Calculated properties

PBEsol predicts that Y2NiZn7 [P-4m2] has a mean density of states in a window of roughly ±0.4 eV centred on EF of 0.598 states/eV per atom.

HSEsol gives a neutral Pt vacancy (site 3 of 3) in Y2Pt4NiAl3 [P-4m2] (30-atom host supercell) a mean density of states in a window of roughly ±0.4 eV centred on EF of 0.384 states/eV per atom.

TASK predicts that Ti9In2GaN3 [P-3m1] has a mean density of states in a window of roughly ±0.4 eV centred on EF of 1.020 states/eV per atom.

rev-vdW-DF2 gives neutral Hf on the Au site in Hf2ZrRhAu2Al3 [Amm2] (36-atom host supercell) a mean density of states in a window of roughly ±0.4 eV centred on EF of 0.577 states/eV per atom.

r2SCAN predicts that Ti3Ta2Al2C3 [R-3m] has a mean density of states in a window of roughly ±0.4 eV centred on EF of 0.294 states/eV per atom.

LDA gives substitutional Fe on the Cr site (site 2 of 2) in MgCr4S8 [R-3m] (1 in every 8 substituted) a mean density of states in a window of roughly ±0.4 eV centred on EF of 0.685 states/eV per atom, a spin polarisation near the Fermi level of 49.94 %, a net spin magnetic moment per cell of 19.44 Bohr magnetons and a maximum local spin moment of 2.651 Bohr magnetons.

r2SCAN gives a neutral Cu vacancy (site 1 of 3) in Sr2Cu4GaSn3 [P-4m2] (30-atom host supercell) a mean density of states in a window of roughly ±0.4 eV centred on EF of 0.428 states/eV per atom.

HSE06 gives AgNi5Te8 [I-4m2] a mean density of states in a window of roughly ±0.4 eV centred on EF of 0.500 states/eV per atom.

r2SCAN gives Pt6Ag5 [C2/m] a mean density of states in a window of roughly ±0.4 eV centred on EF of 0.597 states/eV per atom.

r2SCAN gives a neutral Ge vacancy (6-fold site) in Pt2NiGe4 [R-3m] (28-atom cell) a mean density of states in a window of roughly ±0.4 eV centred on EF of 0.366 states/eV per atom.

r2SCAN predicts that CaHf11Al4N4 [Cm] has a mean density of states in a window of roughly ±0.4 eV centred on EF of 0.466 states/eV per atom.

r2SCAN gives ZrTi3Ge2 [I4mm] a mean density of states in a window of roughly ±0.4 eV centred on EF of 0.936 states/eV per atom.

rev-vdW-DF2 predicts that neutral Sc on the La site in LaScAl2 [Fm-3m] (64-atom host supercell) has a mean density of states in a window of roughly ±0.4 eV centred on EF of 0.536 states/eV per atom.

r2SCAN+D3(BJ) predicts that N substituting for O (next to 2 Ti and 1 V) in WTi2VO8 [Cmmm] (1 in 16) (remark: not the ground state) has a mean density of states in a window of roughly ±0.4 eV centred on EF of 0.267 states/eV per atom, a spin polarisation near the Fermi level of 54.19 %, a net spin magnetic moment per cell of 4.999 Bohr magnetons and a maximum local spin moment of 1.774 Bohr magnetons.

r2SCAN+rVV10 gives substitutional Na on the Co site in Co2B [I4/mcm] (1 in every 16 substituted) a mean density of states in a window of roughly ±0.4 eV centred on EF of 0.674 states/eV per atom, a spin polarisation near the Fermi level of -61.52 %, a net spin magnetic moment per cell of 19.3 Bohr magnetons and a maximum local spin moment of 1.528 Bohr magnetons.

r2SCAN+D3(BJ) predicts that substitutional As on the S site (site 2 of 5) in Nb2W2S5Se3 [Pm] (1 in every 10 substituted) has a mean density of states in a window of roughly ±0.4 eV centred on EF of 0.483 states/eV per atom.